Ti₂Pd₃(100) surface in #63, thickness t = 7.0 Å
functional: PET-MAD-S 1.6 (machine-learned potential)
γ_surf: 1.8 J m⁻²

Cu₂HgSnSe₃Te in #8
functional: OFR2
density of states within about 0.4 eV of the Fermi energy: 0.164 states/eV per atom

AgHg2InS4 in Cm
functional: r2SCAN
unit-cell edge length a: 15.21 Å
lattice parameter b: 4.147 Å
cell parameter along the c axis: 7.212 Å

Zn5Se2Te3 in Imm2, (100) surface, 4.2 Å film
functional: HSE12+SOC
computed direct band gap: 3.513 eV

D019 YAl3 in P63/mmc, Ga substituting for Al, 1 in 18
functional: LAK
density of states within about 0.4 eV of the Fermi energy: 0.295 states/eV per atom

Ti2MnIr2CuGa2 in P-4m2, neutral Ti-on-Cu antisite, 32-atom cell
functional: SCAN+rVV10
density of states within about 0.4 eV of the Fermi energy: 0.494 states/eV per atom
DOS spin polarization near EF: 7.78 %
net spin magnetic moment per cell: 16.53 μ_B
maximum local spin moment: 3.590 μ_B

ThPtIn in #189
functional: r2SCAN
computed E_gap: 0.0 eV

Ta₅Mo₄Ni in #123
functional: HSE12s
computed E_gap: 0.0 eV

Na₂NiFeF₇ in #74, neutral Krᵢ, supercell size: 44 atoms
functional: PBEsol
remark: not the ground state
maximum host-atom displacement: 2.316 Å

Mg₂PbSnSe₄ in #25, neutral Sn_{Mg} (site 1 of 2), 32-atom simulation cell, with respect to the elemental phases
functional: SOGGA11
formation enthalpy: 1.8 eV

Y4N2S2Se in C2/m, (010) surface, 3.8 Å film
functional: PET-MAD-S 1.6+D3(BJ) (machine-learned potential)
γ_surf: 1.0 J m⁻²

Mg₄Pd₉AuP₄ in #65, middle pair
functional: r2SCAN
remark: doubtful
pair association energy (negative favors association): -0.010 eV

ScBiSb₂S₃Te₃ in #6
functional: sX-LDA
remark: doubtful: it includes the strain energy of another functional's geometry
mixing energy relative to Bi₂Sb₂S₃Te₃ and Sc₂Sb₂S₃Te₃ in the Pm structure: -6.015 meV per atom

NiCuAl3 in P3m1
functional: MACE-MPA-0 (machine-learned potential)
K0: 130 GPa

MgIrGe(101̄0) surface in #189, thickness t = 17.1 Å
functional: r2SCAN
γ_surf: 1.7 J m⁻²

KSmF₄(001) surface in #62, thickness t = 7.7 Å
functional: PBEsol
computed E_gap: 0.0 eV

InGaSb₂ in #31, Hg_{In} (site 2 of 2), 1 in every 8 substituted
functional: r2SCAN
unit-cell edge length a: 4.461 Å
lattice parameter b: 18.00 Å
cell parameter along the c axis: 6.326 Å
average distance from the dopant site to its 4 nearest neighbors: 2.790 Å
per-atom volume change ΔV/V0: -0.429 %

Mg₄IrRh₃ in #166
functional: SevenNet-l3i5 (machine-learned potential)
lowest Γ-point phonon frequency excluding acoustic modes (imaginary reported as negative): 79.80 cm⁻¹

Na₃BS₃ in #15, P_{S} (site 2 of 2), 1 in every 12 substituted
functional: HSE06
unit-cell edge length a: 11.87 Å
lattice parameter b: 6.663 Å
cell parameter along the c axis: 8.532 Å
mean separation between the doped site and its nearest neighbour (NN): 1.866 Å
per-atom volume change ΔV/V0: 1.275 %

Ti₆Ga₂P in #189, In_{Ga}, 1 in every 6 substituted
functional: vdW-DF3-opt2
density of states within about 0.4 eV of the Fermi energy: 1.002 states/eV per atom

NaCaVO₄ in #63, Zr_{V}, 1 in every 4 substituted
functional: LDA
remark: doubtful
net spin magnetic moment per cell: 0.000 μ_B
maximum local spin moment: 0.000 μ_B

InSiS₃, 2D sheet
functional: GLLB-SC
orientationally averaged effective hole mass (harmonic average): 3.705 m_e

MnCo₂Ni₁₂ in #12
functional: PBEsol
ΔEf: 0.0 eV per atom

Ir2As2TeSe in P21
functional: HSE06
computed E_gap: 1.7 eV